Computed values

According to r²SCAN+rVV10, CO2* on bixbyite Y2O3(111) fluorinated with 3.1 bridging F per nm² (molecular adsorbate, areal density 0.52 nm⁻²) has a closest bonding distance of adsorbate C to surface Y of 2.82 Å, a closest bonding distance of adsorbate O to surface Y of 2.41 Å, a closest bonding distance of adsorbate C to surface O of 1.39 Å and a largest change in C–O bond distance upon adsorption of 0.101 Å.